DFT results

Formula	Space group	System	Theory	Remark	Result
AlMe3 adsorbed on bare monoclinic WO3(001)	-	molecular adsorbate, areal density 0.92 nm⁻²	rev-vdW-DF2//r²SCAN+rVV10	not checked against measurements; the gap nearly closes, so it's sensitive to the cell and method; at best metastable, as a reacted form is lower in r2SCAN+rVV10	adsorption energy referenced to half a gas-phase Al2Me6 dimer -0.58 eV
Ir(acac)3* → Ir(acac)2* + acac* on O-precovered Ir(111) (5.0 O/nm²)	-	1.61 nm² cell, acac: acetylacetonate	harmonic transition-state theory on RPBE//rev-vdW-DF2	any barrier to entering the layer is left out; DFT didn't follow the whole path; may be too fast, as any rise to the separated fragments isn't counted	decadic logarithm of the reactive sticking coefficient at 300 °C in the absence of blocking by the layer -35.6
neutral Ti atom interacting with a neutral Rh atom in vacuum	-	lowest state identified, atoms colliding head-on, vs. initial relative kinetic energy	scalar-relativistic MP2	not checked against measurements; less sure, as one determinant describes the pair poorly; far from CCSD(T), as second order isn't enough	closest-approach distance at 1 eV 1.455 Å; closest-approach distance at 3 eV 1.430 Å; closest-approach distance at 10 eV 1.346 Å
gaseous InH2(tBu)⁻	-	doublet, anion of: (tert-butyl)dihydridoindium	ωB97X-D3(BJ)	-	zero-point energy EZP 3.544 eV
amorphous Al2O3 with 7.2 OH per 100 Å² of surface	-	reaction O-H* + Mo(MeCp)(CO)2(NO) → O-Mo(CO)2(NO)* + MeCpH (Mo(MeCp)(CO)2(NO) = dicarbonyl(methylcyclopentadienyl)(nitrosyl)molybdenum) at a full inhibitor layer of acetylacetone (enol) (bound by Hacac + OH* → C5H7O2* + H2O; 3.6 per nm²), lateral cell area: 1.11 nm²	optB88-vdW//r²SCAN+rVV10	not checked against measurements; a surface atom is drawn up, over an unknown barrier; an unconfirmed saddle; one patch of a glass that a learned potential made; the slab has a lower form	ΔE‡ relative to the separated reactants 1.84 eV; activation barrier from the adsorbed state 2.62 eV; ΔETS = ETS(with inhibitor) − ETS(without inhibitor), best site on each surface 1.85 eV
polar orthorhombic (space group No. 29) HfO2 with Si on 6.25% of cation sites and uncompensated V_O on 1.56% of the O sublattice	-	stress-free, Hf30Si2O63 SQS supercell, one configuration	DFT (PBEsol)	not checked against measurements	cell length a 5.244 Å; unit-cell parameter b 4.984 Å; c-axis lattice constant 4.998 Å
gaseous GeO2	-	name: germanium dioxide	binary-encounter-Bethe (BEB) theory on Hartree-Fock orbitals with an ωB97M-V threshold	not checked against measurements	peak position of the electron-impact ionization cross section 87 eV
reaction Ni(CH3N(CH3)CH2CHN(CH3)CH3)Cl2* → NiCl2* + CH3N(CH3)CH2CHN(CH3)CH3* on Ni-terminated δ-Ni2Si(100) (axes b < a < c)	-	-	harmonic transition-state theory on r²SCAN+rVV10//rev-vdW-DF2	the same calculation in rev-vdW-DF2 missed its lab check on barriers; the barrier may be far too high, as the path may not begin at the reactant's lowest pose	200 °C forward rate constant, log10(k/s⁻¹) 6.6; 300 °C forward rate constant, log10(k/s⁻¹) 7.6; 400 °C forward rate constant, log10(k/s⁻¹) 8.3; log10 of the backward rate constant in site⁻¹ s⁻¹ at 300 °C and unit coverages 3.6
amorphous HfO2 with 6.7 OH per 100 Å² of surface	-	reaction O-H* + Ru(cymene)(chd) → O-Ru(chd)(cymene·H)* (Ru(cymene)(chd) = (1,3-cyclohexadiene)(p-cymene)ruthenium), lateral cell area: 1.19 nm²	optB88-vdW//r²SCAN+rVV10	r2SCAN+rVV10 missed its lab check on barriers; a lower path may exist; one patch of a glass that a learned potential made	activation barrier from the adsorbed state 1.53 eV; ΔE‡ relative to the separated reactants -0.07 eV
atomic H adsorbed on Al/Ni-terminated NiAl(110) precovered with 1.8 Ni(Cp) per nm²	-	1.64 nm² cell	optB88-vdW//rev-vdW-DF2	the same calculation in rev-vdW-DF2 missed its lab check on clean surfaces; the clean surface's cell may differ in width	ΔE_ads relative to the clean surface (positive = weaker adsorption) -0.10 eV
R3m-phase InGaZnO4 doped on the Zn site at Sb/(Sb + Zn) = 11.1 at.% (1.4×10²¹ Sb atoms/cm³)	-	host crystal with unmixed Ga and Zn layers at its undoped r2SCAN lattice constants, regularly spaced neutral dopants, without spin-orbit effects	DFT (r2SCAN)	the same calculation in HSE06 missed its lab check	c-axis electron conductivity mass of the pristine host under equivalent rigid-band n-type doping 0.519 m_e; optical mass tensor component normal to c for undoped host bands rigidly filled to the same electron density 0.444 m_e
single Cu adatom at a B-type step on Cu(111) with 50% Ge in the edge row, at every other site	-	-	transition-state theory on RPBE with r²SCAN+rVV10's prefactor	the same calculation in r2SCAN+rVV10 missed its lab check on barriers; the added element's arrangement is assumed	terrace hopping rate per path at 25 °C 4e+10 s⁻¹; terrace hopping rate per path at 100 °C 9e+10 s⁻¹
Cl adsorbed on clean Ru(0001), coverage 1.3 nm⁻²	-	reaction Cl(g) → Cl(surface), lateral cell area of 0.76 nm²	r²SCAN+rVV10	this method missed its lab check	average reaction energy from zero to this coverage -4.13 eV
neutral Cl atom interacting with a neutral Ir atom in vacuum	-	lowest-lying electronic state obtained	scalar-relativistic r²SCAN	-	highest occupied molecular orbital energy at a separation of 0.3 Å -5.30 eV; highest occupied molecular orbital energy at a separation of 0.35 Å -6.68 eV; highest occupied molecular orbital energy at a separation of 0.4 Å -6.56 eV; highest occupied molecular orbital energy at a separation of 0.45 Å -6.65 eV; highest occupied molecular orbital energy at a separation of 0.5 Å -6.93 eV; highest occupied molecular orbital energy at a separation of 0.6 Å -7.08 eV
a-Si3N4 with 4.3 NH2/nm² and 4.3 NH/nm²	-	Al atom (bonded to 3 Cl, and to N of the surface) of intact adsorbed AlCl3, 0.86 nm⁻² coverage	HSE06 ΔSCF on r²SCAN+rVV10 geometries	not checked against measurements; one small patch, and a learned potential made the glass; the surface is metastable, as it has a lower form	ΔEB(Al 2p3/2) relative to Al bound to 3 Cl in AlCl3(g) -3.89 eV
alpha-Ga2O3	R-3c	sodium at an interstitial site	r²SCAN with HSE06 band edges	a lower state may be missing	maximum stable charge state 1 e; lowest stable net charge 0.00 e
Pd5Ga3	Pbam	crystal structure from r2SCAN, cell edges c, a, b in order of increasing length	PBEsol + Boltzmann transport with a constant mean free path	the same calculation in r2SCAN missed its lab check	single-band carrier concentration at 295 K from the absolute value of the mean RH 1.68 ×10²² cm⁻³; Hall mobility μH at 295 K per nanometer of mean free path 2.08 cm2/V·s
NaAuSn	Pnma	r2SCAN cell and atomic positions, with c > a > b	HSE06 + Boltzmann transport with a constant mean free path	not checked against measurements	orbital magnetoresistance with the field perpendicular to the current (three-axis average, field × mean free path = 100 T nm) 1.3 %; orbital magnetoresistance with the field perpendicular to the current (three-axis average, field × mean free path = 1000 T nm) 37 %; orbital Δρ/ρ (B ∥ I, three-axis average, Bℓ = 100 T nm) 0.60 %; orbital Δρ/ρ (B ∥ I, three-axis average, Bℓ = 1000 T nm) 11 %
Σ17 (410)[001] symmetric tilt grain boundary in rutile SnO2	-	-	hybrid DFT (HSE06)	not checked against measurements; a lower structure may exist; may depend on the cell's size	work of separation 1.30 J m-2
amorphous GaZnO_x (Ga/Zn = 1/2)	-	Zn atom (neighbours O at 1.85, 1.94 and 2.09 Å; H at 1.83 Å; nearest metal Zn at 2.69 Å; 1.83 Å from the defect) at an O vacancy holding two H (charge +2; as one H on metal and a hydroxyl; the missing O was bonded to 1 Ga and 3 Zn; nearest metals Ga at 1.9 Å, Zn at 1.9 Å, Zn at 2.1 Å, Zn at 2.8 Å and Zn at 3.3 Å)	DFT (r2SCAN)	such values missed their lab check; a learned potential made the glass	⁶⁷Zn quadrupolar coupling constant C_Q -35.4 MHz; quadrupole asymmetry parameter η 0.40
the reaction SiF* → F* + Si* on Si-terminated tetragonal MoSi2(112)	-	-	r²SCAN+rVV10//rev-vdW-DF2	not checked against measurements; the surface itself rearranges	reaction energy for separately adsorbed reactants and products -0.60 eV
rhombohedral perovskite LaAlO3	-	tin at the aluminum position, charge +1, atom: Al with 6 O at 1.90 to 1.91 Å, 5.4 Å from the defect	DFT (r2SCAN)	-	ground-state Bader charge of Al 2.52 e; change in Al Bader charge relative to the perfect crystal 0.00 e
Si0.5Ge0.5(100)-(2×1), with one H on each dimer atom	-	etch step (*Ge)2(*GeH)SiF + HF(g) → (*Ge)(*GeH)SiF2 + *GeH (HF breaking the Si-Ge back bond), at the Si that starts bonded to F at 1.61, Ge at 2.38, Ge at 2.39 and Ge at 2.45 Å, whose 2.39 Å bond breaks, 1.22 nm² cell	HSE06-D3(BJ)//r²SCAN+rVV10 with a ωB97M-V cluster correction	not checked against measurements; one random arrangement of the alloy	binding energy of the reactant to the surface (negative if bound) -0.34 eV; ΔE (separated reactants → product) -0.80 eV
S substituting for Rh at the Σ5 (310)[001] symmetric tilt grain boundary in RhAl with the CsCl structure	-	solute at the most compressed Rh site of the GB, 1 atom per 0.84 nm²	DFT (r2SCAN)	not checked against measurements; the solute relaxes over 1 Å off that site	segregation energy relative to a substitutional site in bulk RhAl (negative = favorable segregation) -1.13 eV
TiCl4* + Al* → TiCl3* + AlCl* on Al-terminated Al3Ti(110)	-	-	rev-vdW-DF2	this method missed its lab check	barrier height from the separately adsorbed reactants 0.75 eV
amorphous In-Ga-Zn-O (In:Ga:Zn = 3:1:1)	-	O atom (neighbours Ga at 1.95 Å (which has 5 O), In at 2.12 Å (6 O), In at 2.18 Å (6 O), In at 2.18 Å (6 O)), melt-quench model no. 3, without defects	r²SCAN ΔSCF	not checked against measurements; a learned potential made the glass	ΔBE(O 1s) relative to the O mean in the defect-free film -0.05 eV
TiO2 (anatase, 8 f.u.) with Ga on 1 of the Ti sites and 1 Li in interstitial positions	-	most favorable arrangement found, P222 symmetry, no external stress, a ≤ b in the ideal anatase frame	DFT (LDA)	not checked against measurements	a-axis length 3.767 Å; b lattice parameter 3.767 Å; c lattice parameter 9.433 Å; unit-cell volume per formula unit (V/Z) 33.46 Å3; max. cell-angle deviation from 90° 0.1 degrees
adlayer of MoCp on Mo(110)	-	simulation cell of 1.75 nm² in the surface plane	r²SCAN+rVV10//rev-vdW-DF2	not checked against measurements; lies above a mixture of thinner and denser layers in rev-vdW-DF2	average formation energy per adsorbed species at 1.1 per square nanometre, referred to solid molybdenum and the gases CH4 and H2 5.03 eV; average formation energy per adsorbed species at 2.3 per square nanometre, referred to solid molybdenum and the gases CH4 and H2 5.07 eV
amorphous In-Ga-Zn-O (In:Ga:Zn = 1:2:1)	-	Ga atom (bonded to 5 O at 1.85 to 2.08 Å), melt-quench model no. 1, without defects	r²SCAN with semicore states	such values missed their lab check; a learned potential made the glass	nuclear quadrupole coupling constant C_Q of ⁷¹Ga -24.6 MHz
regular near-interface Si–Si bond in SiO2/Si0.5Ge0.5(001) (Si0.5Ge0.5 pseudomorphic to Si)	-	1.6 Å into the Si0.5Ge0.5 from interface 1, total charge 0, reaction: among the atoms of Si-Si + H2O, a step that breaks Si-Si and O-H and forms Si-O, Si-H and Si-O	r²SCAN+rVV10	one path at one site in one model; not checked against measurements	ΔEIS vs. neutral site + H2O(g) -0.49 eV; energy of the final state with respect to the neutral site plus free H2O -0.22 eV
gas-phase reaction BH2(SMe) → BH + MeSH	-	-	CCSD(T)//PBE0-D3(BJ)	not checked against measurements	ΔH(298 K) of reaction 433.7 kJ/mol
monoclinic HfO2(010) between Pt(111) electrodes	-	Hf atom (bonded to 4 O at 1.97 to 2.12 Å and 2 Pt at 2.67 to 3.29 Å; 2.7 Å into the monoclinic HfO2(010) from the electrode's outer plane) in a stack	PBEsol ΔSCF on r²SCAN geometries	atoms' shifts narrowly missed their lab check; one small model of the interface; the shift's zero is unsure by a few tenths of an eV; the frozen core made Hf's shifts 21% too large in test molecules	Hf 4f core-level shift with respect to the mean binding energy 3–5.5 Å from the metal in m-HfO2(010) -0.22 eV; initial-state component of the Hf 4f binding-energy shift, referenced to the average peak position in m-HfO2(010) between 3 and 5.5 Å from the metal 0.26 eV; final-state component of ΔEB(Hf 4f) relative to the average over sites 3–5.5 Å from the metal in monoclinic HfO2(010) -0.48 eV